DFT results

OH adsorbed on a clean amorphous InGaZnO$_4$ surface, molecular adsorption, coverage 0.86 nm⁻² | HSE06-D3//r2SCAN+rVV10 (remark: not checked against measurements; the gap nearly closes, so it's sensitive to the cell and method; one small patch, and a learned potential made the glass) | electronic adsorption energy ΔE$_{ads}$, exothermic negative -1.34 eV
N$_2$O on Ni(111) | r2SCAN+rVV10//rev-vdW-DF2 (remark: the same calculation in rev-vdW-DF2 missed its lab check) | adsorbate binding energy (negative = attractive) -0.96 eV | formation energy relative to NH$_3$(g), H$_2$O(g) and H$_2$(g) 3.92 eV